DFT results

Calculations on AcSiO2N (space group Cmc21) with r²SCAN yield a mass density of 6.89 g/cm3 and a cohesive energy of the solid of 6.48 eV/atom. Calculations on RbLi2Bi (space group Fm-3m) with r2SCAN+rVV10 yield a mean atomic volume of 26.4 Å³ per atom. With r2SCAN+rVV10, we obtain for Na2HgO2 (space group I4/mmm) a mass density of 6.19 g/cm3, a formation energy ΔEcp relative to the most competing phases of -146 meV atom⁻¹ and a cohesive energy of the solid of 2.97 eV/atom. With an optimally tuned hybrid with spin-orbit coupling, we obtain for cesium magnesium iodide (space group Pm-3m) a calculated band gap of 3.17 eV. In the lab, CsMgI3 (CsNiCl3 type, P63/mmc) shows a band gap of 4.8 eV (approximate value). With r²SCAN, we obtain for PdAs2O6 (space group P-31m) a compression modulus of 166 GPa. Calculations on MoFeAl4 (space group P6422) with r²SCAN yield a calculated band gap of 0.00 eV. With PBE, we obtain for Ba3Al2Ge2 (space group Immm) a total magnetic moment per atom of 0.00 μ_B/atom. Calculations on Fe2GaO4 (space group Imma) (transition: Néel) with r2SCAN+U fit to orders yield a Curie-Weiss temperature from energy mapping of 77 K. With HSE06, we obtain for CsPaSe3 (space group R-3m) a calculated band gap of 1.47 eV. With a test of r2SCAN+U's magnetic order (no splitting calculated), we obtain for MoP2O7 (space group P21) a mean AM spin splitting at the HSE06 level of 0.000 eV. With r2SCAN+U, we obtain for HeCoF3 (space group P4/mbm) a calculated minimum direct energy gap of 2.52 eV. Calculations on Li3LaSb2 (space group P-3m1) with HSE06 yield a calculated band gap of 0.41 eV.